DFT results

At the r²SCAN level, SrCu3InSe4 in Ama2 (on the lattice of SrCu3InS4) shows an average electron effective mass of 0.19 m0.

According to HSE06, Mg₂SrO₃ in No. 71 has an average electron effective mass of 0.39 m0.

According to HSE06+D3, WMo3Se8 in P-6m2 has an average electron effective mass of 0.52 m0.

According to r²SCAN, orthorhombic BaSi2 in Pnma (-1.5% biaxial strain in the (010) plane) (remark: doubtful) has an average electron effective mass of 0.39 m0.